Compound, Symmetry, Method, V/N [Å³ per atom]
LiBH3, #12, DFT (r2SCAN), 7.2
BaPdSnSi2, #107, DFT (r2SCAN), 22.5